Al [Fm-3m, no. 225], uniaxial deformation normal to the (111) planes, Poisson effect suppressed | r2SCAN (remark: past the first instability in r2SCAN) | stiffness of the softest long-wavelength acoustic mode at a tensile strain of 18%: 7.9 GPa